When NaCl-type mercury sulfide is calculated with r²SCAN, the net magnetization is 0.0 μB/atom.
When monoclinic Ir₂AlSb₃Te₂ (Pc) is calculated with r²SCAN, the net magnetization is 0.0 μB/atom.
We ran r²SCAN on tetragonal NdCdPO (P4/nmm) (remark: 4f moments left out) and found that its net magnetization is 0.0 μB/atom.
We ran r²SCAN on rock-salt MgSe (Fm-3m) and found that its net magnetization is 0.0 μB/atom.